Calculated properties

We ran LAK on r2SCAN geometries on a Zn atom (bonded to 4 O; 2.78 Å from the defect) at an O vacancy (charge +2; the missing O was bonded to 1 In and 3 Zn; nearest metals Zn at 2.1 Å, In at 2.2 Å, Zn at 2.7 Å, Zn at 2.8 Å and Ga at 3.3 Å) in amorphous InGaZnO4 of low density (5.53 g/cm³) (remark: such values missed their lab check; a learned potential made the glass) and found that its C_Q(⁶⁷Zn) is 18.4 MHz.